| Compound | Symmetry | Case | Method | Remark | Result |
|---|---|---|---|---|---|
| Sc2HfS4 | Cmmm, #65 | neutral scandium vacancy, relative to the pure elements, supercell of 28 atoms | r2SCAN meta-GGA | - | E_form 2.2 eV |
| Ag2SnSe2Te (010) | Cmc2_1, #36 | 7.5-Å-thick slab | r2SCAN meta-GGA | - | surface formation energy 0.1 J/m^2 |
| tetragonal MoGe2 | - | - | DFT-LDA | - | DOS within ~0.2 eV of EF 0.248 states/eV per atom; average vF 3.867 10⁵ m/s |
| tetragonal Fe2B | - | - | PBEsol+DMFT | - | highest long-lived on-site d-electron moment in the paramagnetic (PM) phase 1.091 Bohr magnetons; maximum short-time (τ = 0) d-shell moment 2.036 Bohr magnetons |
| Ba2InGaO5 | Ima2 | Zn substituting for Ga, 1 in 4 | WC | doubtful: it includes the strain energy of another functional's geometry | energy of substitution 2.5 eV |
| RhTaO4 | P2/c | - | MACE-MPA-0 (machine-learned potential) | - | V/N 11 Å3/atom |
| Ag2CdP2S6 | - | neutral phosphorus on the sulfur site in a sheet, 33-atom supercell | DFT (PBEsol) | - | work function φ 5.8 eV |
| Nb3VS6 | P6_322, #182 | chromium replacing vanadium, 1 out of 4 | r2SCAN meta-GGA | - | DOS within ~0.4 eV of EF 0.137 states/eV per atom; spin polarization near EF 76.16 %; total spin moment ms of the cell 9.078 Bohr magnetons; highest spin moment of any atom 2.929 Bohr magnetons |
| Ba3Ni2O6 | I4/mmm, #139 | - | PBEsol+DMFT | - | highest long-lived on-site d-electron moment in the paramagnetic (PM) phase 0.921 Bohr magnetons; maximum short-time (τ = 0) d-shell moment 1.472 Bohr magnetons |
| Mg3La3PdAu2 | P31m, #157 | - | HISS | - | DOS within ~0.4 eV of EF 0.707 states/eV per atom |
| MgCd6S3Te4 | R3m, #160 | - | BEEF-vdW | - | computed widest DOS gap near the Fermi level EF 0.210 eV; computed energy separation between the highest filled and lowest empty states 0.210 eV |
| RhNbSe2Te2 | Pm, #6 | - | r²SCAN+D3(BJ) | - | ΔHf -0.6 eV atom⁻¹ |